First-principles data

Formula	Space group	System	Theory	Remark	Result
a-In–Ga–Zn–O with cation ratio In:Ga:Zn = 10:1:1	-	Zn atom (bonded to 4 O; to 5 O without the defect; 2.50 Å from the defect) at an O vacancy with one H 2.5 Å away (charge -1; as H on metal; the missing O was bonded to 2 In and 1 Ga; the metals nearest to the vacant site are In at 1.4 Å, Ga at 1.6 Å, In at 2.2 Å, In at 3.2 Å and In at 3.5 Å)	r2SCAN meta-GGA	such values missed their lab check; a learned potential made the glass; metals trap two of the electrons, and in HSE06 such forms are almost never as stable as charge +1	⁶⁷Zn quadrupolar coupling constant C_Q 34.1 MHz; EFG asymmetry parameter η 0.49
an α-In2Se3-type monolayer of Ga2Se2Te (Se-Ga-Te-Ga-Se from the bottom)	-	relaxed from a polar start, fourfold metal below and sixfold above	r2SCAN+rVV10	not checked against measurements; rough, as the gap is nearly or fully closed; the polar form is unstable; another form is lower than the polar one	Ga–Se bond length for Ga in 4-fold coordination 2.49 Å; Ga–Te bond length for Ga in 4-fold coordination 2.54 Å; Ga–Se bond length for Ga in 6-fold coordination 2.54 Å; Ga–Te bond length for Ga in 6-fold coordination 2.85 Å
clean Cu(111)	-	C atom (in C4H10AlO; bonded to 3 H and Al) of the adsorbed product of the step AlMe2(OiPr) → AlMe(OiPr)* + Me*, at a coverage of 1.14/nm²	r2SCAN on r2SCAN+rVV10 geometries	the product may have lower forms; the hole is probably overscreened in this small cell	C Bader charge (core-hole state, incl. hole charge) -1.36 e; Bader electron gain ΔN of the adsorbate in response to core ionization (overestimates the transferred charge) 0.70
fluorinated (-111) facet of m-HfO2 (θ_F = 18.3 nm⁻²)	-	surface Hf atom (bonded to 3 O and 4 F, and to O of the adsorbate; 2.1 Å below the adsorbate-free surface's top heavy atom) beside intact adsorbed acetone, at a coverage of 0.76/nm²	HSE06 ΔSCF on r2SCAN+rVV10 geometries	its lab check passed, but had no case like this; the surface is metastable, as it has a lower form; its calibration, in a metal, may not carry over; a bond of the surface opens; less sure for a transition metal in a compound	Hf 4f7/2 core-level binding energy (CLBE, from the surface's pre-adsorption vacuum level, aligned to one measured peak) 24.93 eV
GaAs(110) with adsorbed OH (one per top Ga) and H (one per top As)	-	reaction O-H* + Si2Cl6 → O-Si(SiCl3)Cl2* + HCl (first ligand exchange; SiCl3 = trichlorosilyl), 1.35 nm² slab cell	transition-state theory on HSE06-D3(BJ)//r2SCAN+rVV10	r2SCAN+rVV10 missed its lab check on barriers; a lower path may exist	log10 of the gas-surface reaction rate in s⁻¹ per free site at a reactant gas pressure of 1 Torr and 200 °C 4.2; log10 of the gas-surface reaction rate in s⁻¹ per free site at a reactant gas pressure of 1 Torr and 300 °C 3.3; log10 of the gas-surface reaction rate in s⁻¹ per free site at a reactant gas pressure of 1 Torr and 400 °C 2.7
zinc-blende SiGe	F-43m	Cr on Si's site, an ordered alloy, charge -1, spin 3/2, about C3v symmetry, nucleus: Si with 4 Ge at 2.37 to 2.40 Å, 4.07 Å from the atom with the most spin, mean of 3 alike	HSE06 hybrid DFT	may be spin-contaminated; the isotropic part lacks core polarization	smallest-magnitude principal value of the ²⁹Si hyperfine tensor -11.5 MHz; median-magnitude eigenvalue of A(²⁹Si) -11.6 MHz; ²⁹Si HF tensor principal value Aii (largest in magnitude) -13.9 MHz
gaseous Ni(CO)	-	name: carbonylnickel	binary-encounter-Bethe (BEB) theory on G0W0 levels//ωB97X-D3(BJ)	not checked against measurements	rate coefficient for ionization by electron impact (Maxwell–Boltzmann distribution, k_BT_e = 2 eV) 6.7e-16 m³/s; rate coefficient for ionization by electron impact (Maxwell–Boltzmann distribution, k_BT_e = 3 eV) 3.4e-15 m³/s; rate coefficient for ionization by electron impact (Maxwell–Boltzmann distribution, k_BT_e = 5 eV) 1.5e-14 m³/s; rate coefficient for ionization by electron impact (Maxwell–Boltzmann distribution, k_BT_e = 10 eV) 6.1e-14 m³/s
Mo/o-HfO2/Mo stack in short circuit ((001)-oriented Pca2_1 film, (110)-oriented metal)	-	8 cation planes thick, bcc Mo strained to fit the film, abrupt single-domain model, polarization counted from cubic fluorite, with 1/2 H added for each outermost cation at its top interface, at the top electrode	PBEsol with a finer k-mesh on r2SCAN+rVV10 geometries	the same calculation in r2SCAN+rVV10 missed its lab check; includes any change in the interface's bonding	ferroelectric modulation of the electron barrier height (polarisation away from minus towards the electrode) -0.42 eV